With DFT (r2SCAN), we obtain for moganite (O2Si) (C2/c, No. 15) a bulk modulus of 26 GPa. As measured, O2Si (amorphous, fused quartz) has a bulk modulus of 36.4 GPa (ultrasonic).
Calculations on monoclinic B16Se15Te (Cm, No. 8) with r²SCAN+D4 yield a bulk modulus of 47 GPa.